Calculated properties

r2SCAN+rVV10 gives Y4PtAuSe2 (P2/m) a per-atom electron population of the occupied Se(4p) states of 4.7 and a centre of gravity of the occupied Se 4p states with respect to the Fermi energy of -4.25 eV.
r2SCAN+rVV10 gives RbAgSnCl6 (P-31c) a per-atom electron population of the occupied Rb(4p) states of 6.0, a DOS-weighted average of E − E_VBM over occupied Rb 4p states of -9.54 eV, a per-atom electron population of the occupied Ag(4d) states of 9.9, a DOS-weighted average of E − E_VBM over occupied Ag 4d states of -1.39 eV, a per-atom electron population of the occupied Sn(5s) states of 1.1 and a DOS-weighted average of E − E_VBM over occupied Sn 5s states of -8.79 eV.
r2SCAN+U predicts that rhombohedral NpUO4 (R-3m) has a per-atom electron population of the occupied U(6d) states of 1.4, a DOS-weighted average of E − E_VBM over occupied U 6d states of -5.16 eV, a per-atom electron population of the occupied U(5f) states of 2.7, a DOS-weighted average of E − E_VBM over occupied U 5f states of -1.24 eV, a per-atom electron population of the occupied Np(6d) states of 1.3 and a DOS-weighted average of E − E_VBM over occupied Np 6d states of -5.03 eV.
r2SCAN gives rhombohedral Ga2ZnRuSc4 (R-3m) a per-atom electron population of the occupied Sc(3d) states of 1.9, a centre of gravity of the occupied Sc 3d states with respect to the Fermi energy of -1.92 eV, a per-atom electron population of the occupied Ru(4d) states of 7.4, a centre of gravity of the occupied Ru 4d states with respect to the Fermi energy of -2.25 eV, a per-atom electron population of the occupied Zn(3d) states of 9.9 and a centre of gravity of the occupied Zn 3d states with respect to the Fermi energy of -7.43 eV.
r2SCAN predicts that LaCu2Ag2 (I4/mmm) has a per-atom electron population of the occupied La(5d) states of 2.3, a centre of gravity of the occupied La 5d states with respect to the Fermi energy of -2.30 eV, a per-atom electron population of the occupied La(4f) states of 0.2, a centre of gravity of the occupied La 4f states with respect to the Fermi energy of -1.97 eV, a per-atom electron population of the occupied Cu(3d) states of 9.7 and a centre of gravity of the occupied Cu 3d states with respect to the Fermi energy of -2.98 eV.
r2SCAN predicts that Li2Ba3PaO6 (P-3m1) has a per-atom electron population of the occupied Ba(5p) states of 5.9, a centre of gravity of the occupied Ba 5p states with respect to the Fermi energy of -14.26 eV, a per-atom electron population of the occupied Pa(6d) states of 1.7, a centre of gravity of the occupied Pa 6d states with respect to the Fermi energy of -5.30 eV, a per-atom electron population of the occupied Pa(5f) states of 1.6 and a centre of gravity of the occupied Pa 5f states with respect to the Fermi energy of -4.14 eV.
r2SCAN gives orthorhombic InAg6Sb (Pmm2) a per-atom electron population of the occupied Ag(4d) states of 9.8, a centre of gravity of the occupied Ag 4d states with respect to the Fermi energy of -5.02 eV, a per-atom electron population of the occupied In(5s) states of 1.4, a centre of gravity of the occupied In 5s states with respect to the Fermi energy of -5.93 eV, a per-atom electron population of the occupied In(5p) states of 2.7 and a centre of gravity of the occupied In 5p states with respect to the Fermi energy of -3.09 eV.
r2SCAN+rVV10 gives monoclinic Tl6ICl5 (C2/m) a per-atom electron population of the occupied Tl(6s) states of 1.9, a DOS-weighted average of E − E_VBM over occupied Tl 6s states of -3.81 eV, a per-atom electron population of the occupied Tl(6p) states of 0.8, a per-atom electron population of the occupied I(5p) states of 5.2, a DOS-weighted average of E − E_VBM over occupied I 5p states of -1.55 eV and a per-atom electron population of the occupied Cl(3p) states of 5.4.
r2SCAN gives hexagonal Pb3Pt2PdLa3 (P-62m) a per-atom electron population of the occupied La(5d) states of 2.1, a centre of gravity of the occupied La 5d states with respect to the Fermi energy of -2.61 eV, a per-atom electron population of the occupied La(4f) states of 0.2, a centre of gravity of the occupied La 4f states with respect to the Fermi energy of -2.01 eV, a per-atom electron population of the occupied Pd(4d) states of 9.3 and a centre of gravity of the occupied Pd 4d states with respect to the Fermi energy of -3.33 eV.
r2SCAN+rVV10 gives Rb2Y2PaS6 (C2/m) a per-atom electron population of the occupied Rb(4p) states of 6.0, a DOS-weighted average of E − E_VBM over occupied Rb 4p states of -12.08 eV, a per-atom electron population of the occupied Y(4d) states of 1.7, a per-atom electron population of the occupied Pa(6d) states of 2.4, a per-atom electron population of the occupied Pa(5f) states of 1.8 and a DOS-weighted average of E − E_VBM over occupied Pa 5f states of -1.33 eV.
r2SCAN gives rhombohedral yttrium orthoscandate (R-3) a per-atom electron population of the occupied Y(4d) states of 1.2, a DOS-weighted average of E − E_VBM over occupied Y 4d states of -2.03 eV, a per-atom electron population of the occupied Sc(3d) states of 1.2, a DOS-weighted average of E − E_VBM over occupied Sc 3d states of -1.94 eV, a per-atom electron population of the occupied O(2p) states of 5.0 and a DOS-weighted average of E − E_VBM over occupied O 2p states of -1.40 eV.
r2SCAN gives rhombohedral RuLa2Sr (R3m) a per-atom electron population of the occupied La(5d) states of 2.1, a centre of gravity of the occupied La 5d states with respect to the Fermi energy of -1.59 eV, a per-atom electron population of the occupied La(4f) states of 0.2, a centre of gravity of the occupied La 4f states with respect to the Fermi energy of -1.57 eV, a per-atom electron population of the occupied Ru(4d) states of 7.5 and a centre of gravity of the occupied Ru 4d states with respect to the Fermi energy of -1.81 eV.
r2SCAN+U predicts that Rb2Li2CoO4 (P-1) has a per-atom electron population of the occupied Rb(4p) states of 5.9, a DOS-weighted average of E − E_VBM over occupied Rb 4p states of -9.93 eV, a per-atom electron population of the occupied Co(3d) states of 6.7, a DOS-weighted average of E − E_VBM over occupied Co 3d states of -4.89 eV, a per-atom electron population of the occupied O(2p) states of 5.2 and a DOS-weighted average of E − E_VBM over occupied O 2p states of -1.78 eV.
r2SCAN gives monoclinic IrRh2CoLa8 (P2/m) a per-atom electron population of the occupied Rh(4d) states of 8.3, a centre of gravity of the occupied Rh 4d states with respect to the Fermi energy of -2.89 eV, a per-atom electron population of the occupied Ir(5d) states of 8.0 and a centre of gravity of the occupied Ir 5d states with respect to the Fermi energy of -3.00 eV.
r2SCAN+rVV10 predicts that monoclinic SnScTlTe3 (P21/m) has a per-atom electron population of the occupied Tl(6s) states of 1.9, a DOS-weighted average of E − E_VBM over occupied Tl 6s states of -5.81 eV, a per-atom electron population of the occupied Tl(6p) states of 1.0, a per-atom electron population of the occupied Sc(3d) states of 1.7, a DOS-weighted average of E − E_VBM over occupied Sc 3d states of -2.71 eV and a per-atom electron population of the occupied Sn(5s) states of 1.6.
r2SCAN+rVV10 predicts that tetragonal MgLiRbPo2 (I-4m2) has a per-atom electron population of the occupied Rb(4p) states of 6.0, a DOS-weighted average of E − E_VBM over occupied Rb 4p states of -11.24 eV, a per-atom electron population of the occupied Po(6p) states of 5.2 and a DOS-weighted average of E − E_VBM over occupied Po 6p states of -1.41 eV.
r2SCAN gives cubic Ga16Pd7Hf6 (Fm-3m) a per-atom electron population of the occupied Hf(5d) states of 3.1, a centre of gravity of the occupied Hf 5d states with respect to the Fermi energy of -2.35 eV, a per-atom electron population of the occupied Pd(4d) states of 9.2, a centre of gravity of the occupied Pd 4d states with respect to the Fermi energy of -4.35 eV, a per-atom electron population of the occupied Ga(4s) states of 1.0 and a centre of gravity of the occupied Ga 4s states with respect to the Fermi energy of -7.34 eV.
r2SCAN gives tetragonal RuCrLaP2 (I-4m2) a per-atom electron population of the occupied Ru(4d) states of 7.4, a centre of gravity of the occupied Ru 4d states with respect to the Fermi energy of -3.02 eV, a per-atom electron population of the occupied P(3p) states of 3.5 and a centre of gravity of the occupied P 3p states with respect to the Fermi energy of -4.30 eV.
r2SCAN predicts that cubic ZrGd3O (Pm-3m) has a per-atom electron population of the occupied Gd(5d) states of 2.1, a centre of gravity of the occupied Gd 5d states with respect to the Fermi energy of -1.51 eV, a per-atom electron population of the occupied Gd(4f) states of 7.0, a centre of gravity of the occupied Gd 4f states with respect to the Fermi energy of -5.24 eV, a per-atom electron population of the occupied Zr(4d) states of 2.8 and a centre of gravity of the occupied Zr 4d states with respect to the Fermi energy of -0.99 eV.
r2SCAN predicts that LiBiS2 (R-3m) has a per-atom electron population of the occupied Bi(6s) states of 2.0, a DOS-weighted average of E − E_VBM over occupied Bi 6s states of -9.90 eV, a per-atom electron population of the occupied Bi(6p) states of 2.1, a per-atom electron population of the occupied S(3p) states of 4.9 and a DOS-weighted average of E − E_VBM over occupied S 3p states of -2.28 eV.
r2SCAN+rVV10 gives monoclinic CN3SO2F3 (P21/c) a per-atom electron population of the occupied C(2p) states of 1.4, a DOS-weighted average of E − E_VBM over occupied C 2p states of -7.55 eV, a per-atom electron population of the occupied N(2p) states of 3.0, a DOS-weighted average of E − E_VBM over occupied N 2p states of -3.94 eV, a per-atom electron population of the occupied S(3p) states of 1.7 and a DOS-weighted average of E − E_VBM over occupied S 3p states of -6.22 eV.
r2SCAN predicts that tetragonal In4RhMg3 (I4/mmm) has a per-atom electron population of the occupied Rh(4d) states of 8.6, a centre of gravity of the occupied Rh 4d states with respect to the Fermi energy of -2.03 eV, a per-atom electron population of the occupied In(5s) states of 1.3, a centre of gravity of the occupied In 5s states with respect to the Fermi energy of -5.88 eV, a per-atom electron population of the occupied In(5p) states of 2.6 and a centre of gravity of the occupied In 5p states with respect to the Fermi energy of -3.32 eV.
r2SCAN gives MnCuSb2 (Amm2) a per-atom electron population of the occupied Sb(5p) states of 3.6 and a centre of gravity of the occupied Sb 5p states with respect to the Fermi energy of -3.49 eV.
r2SCAN+rVV10 gives monoclinic C17H16O2 (P21) a per-atom electron population of the occupied C(2p) states of 2.9, a DOS-weighted average of E − E_VBM over occupied C 2p states of -4.34 eV, a per-atom electron population of the occupied H(1s) states of 0.7, a DOS-weighted average of E − E_VBM over occupied H 1s states of -5.25 eV, a per-atom electron population of the occupied O(2p) states of 4.7 and a DOS-weighted average of E − E_VBM over occupied O 2p states of -3.46 eV.
r2SCAN+rVV10 predicts that tetragonal FrAlN4H8 (P4/n) has a per-atom electron population of the occupied Al(3p) states of 1.0, a DOS-weighted average of E − E_VBM over occupied Al 3p states of -3.50 eV, a per-atom electron population of the occupied N(2p) states of 4.5, a DOS-weighted average of E − E_VBM over occupied N 2p states of -3.24 eV, a per-atom electron population of the occupied H(1s) states of 0.4 and a DOS-weighted average of E − E_VBM over occupied H 1s states of -5.96 eV.
r2SCAN+U+rVV10 gives monoclinic CsTi(C2O4)2·5H2O (P21/m) a per-atom electron population of the occupied C(2p) states of 1.5, a DOS-weighted average of E − E_VBM over occupied C 2p states of -6.95 eV, a per-atom electron population of the occupied O(2p) states of 4.8 and a DOS-weighted average of E − E_VBM over occupied O 2p states of -5.21 eV.
r2SCAN gives trigonal ZrSc2Ba3O9 (P-3m1) a per-atom electron population of the occupied O(2p) states of 5.0 and a centre of gravity of the occupied O 2p states with respect to the Fermi energy of -1.53 eV.
r2SCAN predicts that rhombohedral CaPbC2O6 (R-3) has a per-atom electron population of the occupied Pb(6s) states of 1.9, a DOS-weighted average of E − E_VBM over occupied Pb 6s states of -5.37 eV, a per-atom electron population of the occupied Pb(6p) states of 0.8, a DOS-weighted average of E − E_VBM over occupied Pb 6p states of -3.88 eV, a per-atom electron population of the occupied C(2p) states of 1.4 and a DOS-weighted average of E − E_VBM over occupied C 2p states of -6.13 eV.
r2SCAN+rVV10 predicts that monoclinic Pb2Br3F (C2/m) has a per-atom electron population of the occupied F(2p) states of 5.6 and a DOS-weighted average of E − E_VBM over occupied F 2p states of -3.50 eV.
r2SCAN gives Cs2GeO3 (P21/c) a per-atom electron population of the occupied O(2p) states of 5.1 and a DOS-weighted average of E − E_VBM over occupied O 2p states of -1.47 eV.
r2SCAN predicts that cubic GaFeCrTi (F-43m) has a per-atom electron population of the occupied Ti(3d) states of 3.0, a DOS-weighted average of E − E_VBM over occupied Ti 3d states of -2.17 eV, a per-atom electron population of the occupied Cr(3d) states of 5.0, a DOS-weighted average of E − E_VBM over occupied Cr 3d states of -2.63 eV, a per-atom electron population of the occupied Fe(3d) states of 7.0 and a DOS-weighted average of E − E_VBM over occupied Fe 3d states of -1.78 eV.
r2SCAN+rVV10 gives hexagonal Bi2ZnK3Cs (P63/mmc) a per-atom electron population of the occupied Bi(6s) states of 1.8, a DOS-weighted average of E − E_VBM over occupied Bi 6s states of -9.70 eV, a per-atom electron population of the occupied Bi(6p) states of 4.6 and a DOS-weighted average of E − E_VBM over occupied Bi 6p states of -0.79 eV.